crystal	space group	functional	superconducting temperature by anisotropic Eliashberg theory [K]
epsilon-hafnium dihydride	I4/mmm	anisotropic Eliashberg theory in PBEsol	0.0
LuHg3	Cmcm	anisotropic Eliashberg theory in PBEsol	0.7